{"compound": "SrNiSi", "space_group": "P213", "method": "r2SCAN", "average Bader volume of Sr [Å³]": 19.3, "average Bader volume of Ni [Å³]": 20.2, "average Bader volume of Si [Å³]": 22.7}
{"compound": "SrMg5Pt2", "space_group": "No. 71", "method": "r2SCAN", "average Bader volume of Sr [Å³]": 21.6, "average Bader volume of Mg [Å³]": 10.4, "average Bader volume of Pt [Å³]": 53.7}
{"compound": "Sc7Cu2Te2", "space_group": "No. 44", "method": "r2SCAN", "average Bader volume of Sc [Å³]": 14.7, "average Bader volume of Cu [Å³]": 33.2, "average Bader volume of Te [Å³]": 37.0}
{"compound": "CeAgAsO", "space_group": "P4/nmm", "method": "r2SCAN", "average Bader volume of Ce [Å³]": 17.6, "average Bader volume of Ag [Å³]": 18.0, "average Bader volume of As [Å³]": 23.9, "average Bader volume of O [Å³]": 11.7}
{"compound": "LaMg5Ga2", "space_group": "No. 71", "method": "r2SCAN", "average Bader volume of La [Å³]": 27.4, "average Bader volume of Mg [Å³]": 11.6, "average Bader volume of Ga [Å³]": 48.8}
{"compound": "Sc3Ni3Al", "space_group": "No. 63", "method": "r2SCAN", "average Bader volume of Sc [Å³]": 11.7, "average Bader volume of Ni [Å³]": 21.9, "average Bader volume of Al [Å³]": 12.5}
{"compound": "LaAu2InAl", "space_group": "No. 129", "method": "r2SCAN", "average Bader volume of La [Å³]": 22.9, "average Bader volume of Au [Å³]": 29.4, "average Bader volume of In [Å³]": 21.6, "average Bader volume of Al [Å³]": 8.5}
{"compound": "Cu5AgAu4", "space_group": "No. 123", "method": "r2SCAN", "average Bader volume of Cu [Å³]": 11.3, "average Bader volume of Ag [Å³]": 16.4, "average Bader volume of Au [Å³]": 18.0}
{"compound": "Nb3CuC", "space_group": "No. 63", "method": "r2SCAN", "average Bader volume of Nb [Å³]": 14.8, "average Bader volume of Cu [Å³]": 16.7, "average Bader volume of C [Å³]": 11.4}
{"compound": "Sr4CaAg", "space_group": "No. 123", "method": "r2SCAN", "average Bader volume of Sr [Å³]": 38.0, "average Bader volume of Ca [Å³]": 66.0, "average Bader volume of Ag [Å³]": 49.3}
{"compound": "Na6CdO4", "space_group": "P42/nmc", "method": "r2SCAN", "average Bader volume of Na [Å³]": 9.0, "average Bader volume of Cd [Å³]": 21.3, "average Bader volume of O [Å³]": 20.6}
{"compound": "Sc2Ni3Zn2", "space_group": "No. 166", "method": "r2SCAN", "average Bader volume of Sc [Å³]": 10.6, "average Bader volume of Ni [Å³]": 16.5, "average Bader volume of Zn [Å³]": 16.0}
{"compound": "CuNbSe2", "space_group": "No. 11", "method": "r2SCAN", "average Bader volume of Cu [Å³]": 13.1, "average Bader volume of Nb [Å³]": 14.5, "average Bader volume of Se [Å³]": 24.0}
{"compound": "PtBi2Se", "space_group": "No. 166", "method": "r2SCAN+rVV10", "average Bader volume of Pt [Å³]": 24.7, "average Bader volume of Bi [Å³]": 23.6, "average Bader volume of Se [Å³]": 27.8}
{"compound": "RbSbH2Cl8", "space_group": "P-1", "method": "r2SCAN+rVV10", "average Bader volume of Rb [Å³]": 28.8, "average Bader volume of Sb [Å³]": 12.2, "average Bader volume of H [Å³]": 3.8, "average Bader volume of Cl [Å³]": 31.7}
{"compound": "MgAu8In2", "space_group": "No. 71", "method": "r2SCAN", "average Bader volume of Mg [Å³]": 5.5, "average Bader volume of Au [Å³]": 20.8, "average Bader volume of In [Å³]": 17.9}